First-principles data

Formula, Symmetry, Case, Functional, Remark, Result
BiAg2LiCl6, "R3, No. 146", -, WC, doubtful, hole effective mass m_h* harmonically averaged over directions 1.999 m_e
InSH, "Pm, No. 6", -2% uniaxial strain along [001], r2SCAN+D4, -, hole effective mass m_h* harmonically averaged over directions 2.479 m_e
Sn3ZnO4, "I4mm, No. 107", -, rVV10, -, hole effective mass m_h* harmonically averaged over directions 1.285 m_e
C16H10ZnN4O2, P-1, -, vdW-DF3-opt2, -, hole effective mass m_h* harmonically averaged over directions 2.409 m_e
Mg7S5SeTe, "R3m, No. 160", -, GGA-PBEsol, -, hole effective mass m_h* harmonically averaged over directions 0.450 m_e
C3H9ISn, "P2_1/m, No. 11", -, HLE17, doubtful, hole effective mass m_h* harmonically averaged over directions 4.928 m_e
Sr2TeI2, "R-3m, No. 166", -, r2SCAN+D3(BJ), -, hole effective mass m_h* harmonically averaged over directions 0.684 m_e; VRH shear modulus G 9.23 GPa; polycrystalline Young's modulus (Hill) 23.29 GPa; elastic stiffness c11 37.15 GPa; elastic stiffness c12 10.03 GPa
ordered Mg0.5Hg0.25Zn0.25S, "I-42m, No. 121", +2.25% shear strain between [100] and [001], GLLB-SC, -, hole effective mass m_h* harmonically averaged over directions 0.563 m_e
Ga2BN3, "Imm2, No. 44", at 2.5 GPa, GGA-PBEsol, -, hole effective mass m_h* harmonically averaged over directions 0.493 m_e
TiCu2MgS4, "I-4, No. 82", -, r²SCAN, doubtful, hole effective mass m_h* harmonically averaged over directions 1.314 m_e
crystalline borazine (BNH2), -, at 2 GPa, non-SCC DFTB+LJ (tight binding), doubtful, hole effective mass m_h* harmonically averaged over directions 7.239 m_e
AlB4N5, "I-4, No. 82", -3% uniaxial strain along [001], GGA-PBEsol, -, hole effective mass m_h* harmonically averaged over directions 0.612 m_e; elastic strain energy 9.746 meV/atom; uniaxial stress σ (positive in tension) -15.04 GPa